First-principles data

Hf3Cu [P4/mmm] by HSE => elastic-constant Debye temperature TD 266.8 K
Cu2Al3 [P-3m1], shear strain of +2.4% between the [11-20] and [0001] directions by TASK => density of electronic states g(E) within roughly 0.2 eV on either side of the Fermi level 0.184 states/eV per atom
W2TiMoS8 [Pmm2] by r2SCAN+rVV10 => minimum optical phonon frequency ω_min at the Γ point (imaginary modes negative) 26.07 cm^-1
AgAl3 [Pmmm] by GGA-PBEsol => density of electronic states g(E) within roughly 0.2 eV on either side of the Fermi level 0.325 states/eV per atom, free-carrier plasma energy averaged over all directions 9.372 eV, bulk resistivity × MFP, directional mean 7.516 10⁻¹⁶ Ω m²
CaRhSi5 [P4/mmm] by DFT-LDA => density of electronic states g(E) within roughly 0.2 eV on either side of the Fermi level 0.332 states/eV per atom
MgCdZnO3 [P-3m1] by HISS => minimum optical phonon frequency ω_min at the Γ point (imaginary modes negative) 62.29 cm^-1
Rh2PdZn3 [P4/mmm], +0.5% (100) biaxial strain by PET-OMat-S (machine-learned potential) => minimum optical phonon frequency ω_min at the Γ point (imaginary modes negative) 97.11 cm^-1
GePb3 [I-42d] by HSE => V/N 36 Å³/atom